Calculated properties

r2SCAN gives an O atom (bonded to 3 Ga; 2.74 Å from the defect) at interstitial H (charge +1; as a hydroxyl; nearest metals Ga at 2.3 Å, Ga at 2.4 Å, Ga at 2.7 Å, Ga at 2.9 Å and Ga at 3.1 Å) in amorphous oxide of Ga and Zn in the atomic ratio 5:1 (remark: not checked against measurements; a learned potential made the glass; without the cell's charged background, about 0.2 eV higher per unit of positive charge; with the core hole its sign may differ) an O 1s binding energy shift without final-state effects, relative to the O average in the defect-free film of 0.35 eV and a change in the atom's initial-state O 1s binding energy on introducing the defect of 0.07 eV.

r2SCAN predicts that a Ga atom (bonded to 4 O at 1.80 to 1.89 Å) in amorphous 1:3:6 indium-gallium-zinc oxide (melt-quench model no. 7, without defects) (remark: such values missed their lab check; a learned potential made the glass) has a ⁷¹Ga quadrupole coupling C_Q (eQV_zz/h) of 18.3 MHz and a quadrupole asymmetry parameter η of 0.48.

RPBE ΔSCF on r2SCAN+rVV10 geometries predicts that a C atom (in C4CrO4; bonded to O and Cr, and to 2 Rh of the surface) of reacted Cr(CO)6 (split into C4CrO4 (on Rh) and 2 × CO (on Rh)) on bare (111)-oriented rhodium surface (1.01 nm⁻² coverage) (remark: its lab check passed, but had no case like this; other products may be lower) has an EB(C 1s) (EF = 0, calibrated to one experimental line) of 285.10 eV.

harmonic transition-state theory on r2SCAN+rVV10//rev-vdW-DF2 gives HCOOH(ads) → CHOH(ads) + O(ads) on MeCp-covered Ru(0001) (1.9 MeCp/nm²) (surface cell area 1.59 nm²) (remark: the same calculation in rev-vdW-DF2 missed its lab check on clean surfaces' barriers; an adsorbed state may be short-lived) a log10(k_rev/s⁻¹) at 300 °C, per site at unit coverages of 0.8.

RPBE on rescaled rev-vdW-DF2 geometries gives a single Nb_Al defect 4.7 Å beneath the Al-terminated (001) surface of θ-CuAl2 (remark: the same calculation in rev-vdW-DF2 missed its lab check on pure metals) an E_f(Nb_Al) with respect to solid Nb and Al of 0.21 eV.

r2SCAN-D4 on a saddle from the learned potential OrbMol-v2 predicts that the gas-phase oxidative addition Ru(tmm)(CO)2 + Cl2 → Ru(tmm)Cl2(CO)2 (tmm: trimethylenemethane) (remark: not checked against measurements; DFT didn't confirm this saddle) has a relative electronic energy ΔE of the singlet TS (separated reactants as zero) of -14.8 kJ mol⁻¹.

ωB97X-D3(BJ) gives the encounter complex in the gas-phase protolytic reaction of Pt(NH2)F5 with NH3 yielding Pt(NH2)2F4 and HF (multiplicity = 3) a relative entropy at 298 K and 1 bar (vs. separated reactants) of -135.7 J/(mol K), a fluorine–nitrogen interatomic distance for the additional bond joining the reactants of 2.18 angstrom, a Mayer bond order for the additional inter-reactant F-N bond of 0.25, a Hirshfeld charge of the first reactant fragment of -0.49 e and a summed atomic spin populations Σρ_spin of the reactant 1 fragment of 1.18.

r2SCAN gives a near-interface H_i at the GaN(0001)/Al2SiO5 interface (GaN(000-1) N-face/amorphous Al2SiO5, interface 2, 2.3 Å into the Al2SiO5, bonds to 2 O (q = +1), to 1 Al (q = -1), EF at EV of GaN, chemical potential from H2 molecules) (remark: one site in one model; the H stays a proton, with its electrons on the stack's own atoms; not checked against measurements) an E_f (q = 0) of 2.01 eV.